DFT results

crystal; space group; case; functional; remark; result
H2O-adsorbed hydroxylated bixbyite Y2O3 (111) surface, 3.1 bridging OH groups/nm²; -; coverage 0.52 per nm², reacted: split into OH (on Y) and H (on O), 1 O-H bond opened; RPBE-D3//r2SCAN+rVV10; "not checked against measurements; other products may be lower"; energy change on reactive adsorption of the gas-phase molecule (negative if exothermic) -0.84 eV
self-trapped holes (peroxide, charge state +2) in amorphous In-Zn-O (In:Zn = 1:5); -; Fermi level at the conduction band minimum, against the perfect film; r2SCAN; "a learned potential made the glass; not checked against measurements, and a related check on crystals missed"; standard deviation over sites at the top of the valence band of the formation energy (charge +2) 0.36 eV
Ru; P63/mmc; Ge_Ru at an edge ⟨a⟩ dislocation with a prismatic glide plane, Burgers vector 1/3⟨11-20⟩, line along [0001], glide plane (1-100), one defect per 8.5 Å of line; RPBE on PBEsol geometries; the same calculation in r2SCAN missed its lab check in other metals; defect–dislocation binding energy, positive for attraction 1.23 eV
Si + Ga system (two neutral atoms in free space); -; lowest electronic state found, head-on collision, by centre-of-mass energy; scalar-relativistic r2SCAN; not checked against measurements; "minimum interatomic separation R_min in a collision at 1000 eV 0.4727 Å; minimum interatomic separation R_min in a collision at 3000 eV 0.3151 Å"
Cl-doped amorphous Ga-Zn-O (one Cl_O, Ga:Zn = 1:5); -; at an O site originally bonded to Ga at 1.82 Å, Ga at 1.84 Å, Zn at 1.98 Å; HISS; "a learned potential made the glass; not checked against measurements; one site in one model"; "reaction energy Er for occupying the vacant O site from ½Cl2 (charge state going from 0 to +1, electron chemical potential at the CBM, negative if downhill) -1.51 eV; reaction energy Er for occupying the vacant O site from ½Cl2 (charge state going from +2 to +1, electron chemical potential at the CBM, negative if downhill) -2.32 eV"
wurtzite GaN with Mg on 12.5% of the cation sites and Mo on 4.17% of the cation sites; -; stress-free, one quasi-random Ga40Mg6Mo2N48 cell; r2SCAN+rVV10; -; "effective coordination of Ga atoms 3.9; average bond length of Ga 1.943 Å; effective coordination of Mg atoms 3.9; average bond length of Mg 2.047 Å; effective coordination of Mo atoms 3.9; average bond length of Mo 1.870 Å"
anatase TiO2; I41/amd; Cu on Ti's site, charge 0, spin 3/2, about C2v symmetry, nucleus: Cu with 6 O at 1.96 to 2.02 Å, part of the defect and with the most spin; HSE06; "transition-metal guests' couplings missed their lab check; a lower, rearranged state exists; much of the isotropic part may be the PAW potential's error; the orbital term is left out, and may be large"; "⁶³Cu principal hyperfine coupling constant (smallest in magnitude) -193 MHz; principal value of A(⁶³Cu) with the second-largest magnitude -197 MHz; largest-magnitude principal value of the ⁶³Cu hyperfine tensor -205 MHz; core-shell contribution to the ⁶³Cu isotropic HFCC -112 MHz"
solid ZrF4; C2/c; etch reaction ZrF4(s) + CH4(g) → ZrF3(CH3)(g) + HF(g); HSE06-D3(BJ)//r2SCAN+rVV10; only r2SCAN+rVV10 has a lab check's verdict; overall energy of reaction per atom etched 4.55 eV
non-polar orthorhombic (Pbcn) HfO2 with Ce on 6.25% of the cation sites, with the dopants filling adjacent cation planes in turn, normal to the polar phase's c axis; -; stress-free, Hf30Ce2O64 cell; PBEsol; -; "pseudocubic lattice parameter, shortest axis 4.946 Å; intermediate edge length of the pseudocubic cell 5.214 Å; largest pseudocubic lattice parameter 5.703 Å"
low-density amorphous InGaZnO4 (5.53 g/cm³); -; "O atom (neighbours Ga at 1.91 Å (which has 4 O), Zn at 1.98 Å (4 O), Zn at 2.06 Å (4 O), In at 2.27 Å (5 O); 2.33 Å from the defect) at an O vacancy (charge +2; the missing O was bonded to 1 Ga and 2 Zn; nearest metals Zn at 2.2 Å, Ga at 2.3 Å, Zn at 2.5 Å, Zn at 3.1 Å and Ga at 3.7 Å)"; r2SCAN with a full core hole; "such values missed their lab check; a learned potential made the glass"; "O K-edge XANES onset shift (same atom, with defect minus without) 0.38 eV; E_centroid(with defect) − E_centroid(without defect) for the same atom's O K-edge absorption -0.23 eV"
[Ga(C4H4O6)(H2O)4]⁺ in aqueous solution; -; "octahedral, singlet, ligand bound by 1 alcohol O and 1 carboxyl O, protonated at alcohol O and carboxyl O; ligand, in any protonation state: L-tartrate"; ωB97M-V/SMD//B3LYP-D4 with 12 explicit outer waters; -; total charge on the outer waters from IAO population analysis 0.45 e
SiCl2F2* → SiCl2F* + F* on the Si-terminated C54-TiSi2(111) surface; -; -; RPBE//rev-vdW-DF2; not checked against measurements; reaction energy E_rxn, non-interacting separate adsorbates -0.02 eV
WC; P-6m2; oxygen atoms randomly occupying carbon lattice sites, 5.9 per 100 lattice sites, or 12% of the C sites; PBEsol; -; "rms displacement u_rms of atoms from their lattice sites 0.02 Å; largest principal strain against the perfect crystal at equal volume (in any cell, uncertain by up to 2 points) 0.2 %"
ScAl; Pm-3m; O bound to the Sc vacancy, O next to 2 Al and 3 Sc; RPBE on rescaled r2SCAN geometries; "not checked against measurements; a site further from the vacancy may bind it more"; "ZPE-uncorrected E_bind(O_i–vacancy) with attraction taken as positive -0.01 eV; O–vacancy binding energy (relative to interstitial O, positive for attraction, with r2SCAN ZPE correction) -0.02 eV"
gaseous IrMe(CO)3; -; name: tricarbonyl(methyl)iridium; ωB97X-D3(BJ); -; zero point energy (ZPE) 1.676 eV
W (110), bare; -; "reaction EtOH → OEt* + H* (by O-H scission; EtOH = ethanol), 1.13 nm² cell, gas at 10 Pa"; transition-state theory on optB88-vdW//r2SCAN+rVV10; r2SCAN+rVV10 missed its lab check on sticking probabilities; "Arrhenius activation energy of the surface reaction starting from the adsorbed state at 250 °C 0.21 eV; log10[k(250 °C)/s⁻¹] for the adsorbed precursor state reacting 10.5; base-10 logarithm of the reverse rate coefficient in s⁻¹ at 250 °C -3.5; log10 of the probability of reaction per gas-surface collision at 250 °C 0.0"